Calculated properties

Task: estimate the PBEsol on r²SCAN+rVV10 geometries result for perovskite BaTiO3 with 1 Na for Ba and 1 Nb for Ti in 8 formula units (one quasi-random cell, stress-free, space group R3m, pseudocubic axes a ≤ b ≤ c) (remark: this method missed its lab check).
Answer: ε∞,aa 5.89, high-frequency relative permittivity ε∞ in the b direction 5.89 and high-frequency relative permittivity parallel to the c axis 5.89

Task: estimate the r²SCAN+rVV10 result for the band of the symmetric Ru-C stretch of CH bonded to two C and Ru (mixed with the symmetric Mo-Ru stretch of Ru bonded to five C and four Mo; one mode per cell) at the reacting site after the step RuCp2 → Ru(C5H5)* + C5H5* on clean Mo(110) (1.1 nm² cell) (remark: the product may have lower forms).
Answer: average length of the stretching bonds 2.312 Å, Cartesian spring constant between the bonded atoms along the internuclear axis 3.2 eV/Å² and proportion of the band due to the named motion 60 %

Task: estimate the harmonic transition-state theory on optB88-vdW//rev-vdW-DF2 result for the reaction Ru(dmpd)2* → Ru(CH3C(CH2)CHC(CH2)CH2)(dmpd)* + H* on Ru(10-15) precovered with 1.2 dmpd per nm² (1.69 nm² cell, dmpd: 2,4-dimethylpentadienyl) (remark: the same calculation in rev-vdW-DF2 missed its lab check on clean surfaces' barriers; an adsorbed state may be short-lived; may be too fast, as any rise to the separated fragments isn't counted).
Answer: log10(k1/s⁻¹), forward step, T = 200 °C 9.6, log10(k1/s⁻¹), forward step, T = 300 °C 10.1 and log10(k1/s⁻¹), forward step, T = 400 °C 10.5

Task: estimate the LDA + Kubo-Greenwood on PBEsol geometries result for randomly distributed Cl_Si substitutional defects in TiSi₂ (titanium disilicide) [Fddd] (11.9 per 100 lattice sites, or 18% of the Si sites, atoms at rest, averaged over directions).
Answer: residual electrical resistivity 165 μΩ-cm and ρ_res/c (c = defect concentration) 14 μΩ cm per % of sites

Q: What does HSE give for Co on Ti's site in anatase TiO2 [I41/amd] (net spin 4 μB at charge -1 and 3 μB at charge -2) (remark: the host also self-traps holes; from an extrapolated curve; such barriers missed their lab check, and real ones can be far lower)?
A: The ΔEb for hole capture, q = -2 (classical, from potential energy curves along the configuration coordinate) is 0.59 eV.

Task: estimate the r²SCAN+rVV10 result for an N atom (bonded to 2 C and Ta; N-C 1.45 to 1.46 Å, N-Ta 1.94 Å; one of 2 alike) of intact adsorbed Ta(NMe2)5 on fluorinated monoclinic HfO2(-111), with 18.3 F per nm² (coverage 0.76 per nm²) (remark: the surface is metastable, as it has a lower form; a bond of the surface opens).
Answer: vertical offset Δz from the highest non-H atom of the pre-adsorption surface 4.0 Å

Task: estimate the ωB97X-D3(BJ) result for the reactant complex of the gas-phase protolysis Pt(CH3)(cod)Cl + HCl → Pt(cod)Cl2 + CH4 (singlet; cod: 1,5-cyclooctadiene).
Answer: separation of the hydrogen and carbon atoms between which the reaction forms a bond 3.57 Å and Mayer bond order of the H–C bond formed in the reaction 0.00

Task: estimate the r²SCAN-D4//ωB97X-D3(BJ) result for the product complex of the gas-phase abstraction Ti(CH3CH(CH3)O)4 + OH → Ti(CH3CH(CH3)O)3(CH3C(CH3)O) + H2O (doublet) (remark: not checked against measurements).
Answer: 298 K enthalpy referenced to the isolated reactants -160.4 kJ/mol

Task: estimate the r²SCAN+rVV10 result for a regular hafnium–oxygen bond near the interface of HfO₂ on silicon(001) (1.7 Å into the amorphous HfO2 from interface 1, the upper (001) face of Si against HfO2, total charge 0, reaction: among the atoms of Hf-O + H2O, a step that breaks Si-O, Hf-O and O-H and forms Si-O, Si-O and O-H) (remark: one path at one site in one model; a more direct path may be much lower; more than one step, with one saddle converged; not checked against measurements).
Answer: apparent reaction barrier measured from the isolated neutral site and gaseous H₂O 1.47 eV

Task: estimate the HSE result for Al on Ga's site next to Zn on Ga's site in β-Ga2O3 [C2/m] (charge 0, spin 1/2, on the Ga site with 4 O at a mean 1.84 Å and the Ga site with 6 O at a mean 2.00 Å, about C1 symmetry, nucleus: Al with 6 O at 1.87 to 1.99 Å, part of the defect, 1.96 Å from the atom with the most spin) (remark: the isotropic part lacks core polarization).
Answer: isotropic ²⁷Al HFCC -16.8 MHz and ²⁷Al anisotropic hyperfine constant b (A∥ = a + 2b) 1.01 MHz

Task: estimate the HSE result for a C-on-O substitution adjacent to a Hf-on-Zr substitution in baddeleyite (zirconium dioxide) (charge +3, spin 1/2, on the O site with 3 Zr at a mean 2.09 Å, about C1 symmetry, nucleus: Zr with 6 O at 2.06 to 2.21 Å and 1 C at 2.33 Å, 2.33 Å from the atom with the most spin).
Answer: f-electron spin density integrated over the atomic PAW sphere 0.002 electrons

Q: What does PBEsol ΔSCF on HSE06 geometries give for a Si atom (bonded to 1 B at 2.07 Å and 3 Si at 2.36 to 2.40 Å; bonded to the added B; 0.8 Å into the Si from the interface) at a Si dangling bond (backed by two O and one Si) with B in place of the Si (charge 0; 1.0 Å into the amorphous SiO2 from the interface) in a stack of SiO₂ on (110)-oriented Si (remark: atoms' shifts narrowly missed their lab check; one small model of the interface; the frozen core made Si's shifts 12% too large in test molecules)?
A: The Si 2p core-level shift (CLS) referenced to the same atom in the defect-free cell is 0.06 eV, the Si 2p chemical shift due to initial-state effects, relative to the same atom in the defect-free system is 0.02 eV and the final-state contribution to the Si 2p core-level shift relative to the same atom without the defect is 0.04 eV.

Q: What does LAK on r²SCAN geometries give for a Ga atom (bonded to 4 O; 3.60 Å from the defect) at an O vacancy (charge 0; the missing O was bonded to 1 In and 2 Ga; nearest metals Ga at 1.5 Å, Ga at 1.7 Å, In at 2.2 Å, Ga at 3.5 Å and Ga at 3.6 Å) in amorphous In-Ga oxide (In:Ga = 1:5) (remark: such values missed their lab check; a learned potential made the glass)?
A: The C_Q (e²qQ/h) of ⁷¹Ga is 29.8 MHz.

Task: estimate the LAK on r²SCAN geometries result for an In atom (neighbours O at 2.03, 2.07, 2.14, 2.14 and 2.31 Å; nearest metal In at 3.02 Å; 2.53 Å from the defect) at an O vacancy with one H 3.1 Å away (charge 0; as H on metal; the missing O was bonded to 2 In and 2 Ga; the metals nearest to the vacant site are Zn at 2.2 Å, In at 2.2 Å, In at 2.3 Å, In at 2.5 Å and Ga at 3.6 Å) in amorphous In-Ga-Zn-O (In:Ga:Zn = 3:2:1) (remark: a learned potential made the glass; it may ionize in a larger cell; this form is never the stable one in HSE06).
Answer: Ns↑ − Ns↓ in the atom's PAW sphere 0.007 electrons, p contribution to the atom's net spin in its projector augmented-wave (PAW) sphere 0.000 electrons and l = 2 spin population in the atom's PAW augmentation sphere 0.001 electrons

Q: What does r²SCAN give for an In atom (bonded to 5 O; to 6 O without the defect; 3.04 Å from the defect) at interstitial H (charge -1; as H on metal; nearest metals Zn at 1.7 Å, Zn at 1.7 Å, Zn at 2.5 Å, Zn at 2.7 Å and In at 3.0 Å) in amorphous In-Ga-Zn-O (In:Ga:Zn = 2:1:3) (remark: not checked against measurements; a learned potential made the glass; usually not the lowest form at this charge; includes a lasting rearrangement of the glass; without the cell's charged background, about 0.2 eV higher per unit of positive charge; with the core hole its sign may differ)?
A: The In 1s XPS binding energy shift (initial-state approximation) referenced to the mean of all In sites in the defect-free film is 0.47 eV and the defect-induced initial-state shift in the In 1s binding energy of the same atom is 0.35 eV.

Q: What does PBEsol on rescaled r²SCAN geometries give for a free-standing wire, 1.49 nm across and running along [101̄0], of WC (tungsten carbide) [P6̄m2] (84 atoms per repeat, as W42C42, 300 K, current along the wire) (remark: not checked against measurements; functionals differ widely on its moments; the k-mesh may miscount a channel)?
A: The Sharvin conductance is 4.37 G₀, the ballistic conductance per unit cross-sectional area is 0.196 ×10¹⁵ S/m², the ballistic conductance per unit area relative to bulk is 0.648 and the conductivity ratio σ/σ_bulk assuming equal, constant relaxation times is 0.177.

Q: What does r²SCAN ΔSCF on r²SCAN+rVV10 geometries give for a C atom (bonded to 3 H and Si; one of 3 alike) of intact adsorbed SiMe3(NMe2) on clean Cu(100) (coverage 0.99 per nm²) (remark: its lab check passed, but had no case like this; the hole is probably overscreened in this small cell)?
A: The binding energy of the C 1s photoemission line (zero at the Fermi level, calibrated using one measured line) is 284.44 eV.

Task: estimate the r²SCAN+rVV10 result for Ag_6 adsorbed on TMS-functionalized α-cristobalite SiO₂(101) (2.4 O-TMS and 2.4 OH groups per nm²) (unreacted with the surface) (remark: this method missed its lab check; may include a change of the surface itself; an atom lies within the surface; a lower flat form between the capping groups may have been missed; the flat form isn't level).
Answer: relative energy of the upright or heaped isomer with respect to the flat-lying isomer -0.66 eV

Q: What does r²SCAN ΔSCF on r²SCAN+rVV10 geometries give for a Cl atom (bonded to Si, and to Al of the surface) of intact adsorbed SiHCl3 on a-Al₂O₃ (7.2 F/nm²) (coverage 0.90 per nm²) (remark: its lab check passed, but had no case like this; one small patch, and a learned potential made the glass; the surface is metastable, as it has a lower form; at best metastable, as a reacted form is lower)?
A: The Cl 2p3/2 BE (vs. E_vac of the adsorbate-free surface, one-point calibration to experiment) is 207.02 eV.

Q: What does r²SCAN give for an O atom (neighbours In at 2.08 Å (which has 4 O), In at 2.10 Å (6 O), In at 2.15 Å (5 O); 2.6 Å from the defect) at an O vacancy holding two H (charge 0; as two H on metals; the missing O was bonded to 2 In and 2 Ga; nearest metals Ga at 2.2 Å, In at 2.3 Å, In at 2.4 Å, Ga at 2.5 Å and In at 3.4 Å) in amorphous In-Ga-Zn-O (In:Ga:Zn = 2:3:1) (remark: not checked against measurements; a learned potential made the glass; with the core hole its sign may differ)?
A: The O 1s XPS binding energy shift (initial-state approximation) referenced to the mean of all O sites in the defect-free film is -0.78 eV and the defect-induced initial-state shift in the O 1s binding energy of the same atom is -0.38 eV.

Q: What does r²SCAN on HSE06 geometries give for a Se-on-N substitution in wurtzite aluminum nitride [P6₃mc] (charge 0, spin 1/2, about Cs symmetry)?
A: The net spin magnetization summed over all Al sites is 0.63 electrons, the net spin magnetization summed over all N sites is 0.37 electrons and the net spin magnetization summed over all Se sites is 0.00 electrons.

Task: estimate the r²SCAN+rVV10//rev-vdW-DF2 result for BHCl(a) → BCl(a) + H(a) on the Rh(100) facet (remark: the same calculation in rev-vdW-DF2 missed its lab check; the saddle is mainly another motion than the bond's breaking).
Answer: ETS − EIS, with the adsorbed reactant as initial state 0.16 eV

Q: What does GGA-PBEsol give for Va_{Ti}-mediated Mn_{Ti} diffusion in rock salt titanium nitride [Fm3̄m] (path: the lowest for long-range travel) (remark: a rival form or path lies close; not checked against measurements)?
A: The volume of migration, defined as +∂Em/∂p is 7.3 Å3, the lowest slope of migration energy vs. tensile biaxial strain in the (001) plane among hop orientations is -246 meV/%, the highest slope of migration energy vs. tensile biaxial strain in the (001) plane among hop orientations is -164 meV/%, the min. dE_m/dε over orientations (uniaxial stress ∥ [100], tensile ε > 0) is -137 meV/% and the upper limit over orientations of the slope of hopping barrier versus tensile strain, uniaxial loading along [100] is -68 meV/%.

Task: estimate the HSE result for wurtzite GaN with Sr on 25% of the cation sites and Ti on 25% of the cation sites (stress-free, one quasi-random Ga24Sr12Ti12N48 cell) (remark: this method missed its lab check).
Answer: calculated energy band gap (counting any defect levels) 2.5 eV